DFT results

Calculations on a gain peak (mostly the O-H stretch of OH bonded to Si) in the infrared difference spectrum (after less before, reacting groups only, field normal to the surface, 20 cm-1 line width) of the step O-HfCl3* + H → O-HfCl2* + HCl (earlier: HfCl4 binds at O-H and loses Cl as HCl) on low-cristobalite SiO2(101) (single-silanol coverage: 4.9 nm⁻²) (lateral cell size 1.6 nm²) with r²SCAN+rVV10 (remark: such values missed their lab check in r2SCAN+rVV10; the product may have lower forms) yield a harm. freq. of 3821 cm⁻¹.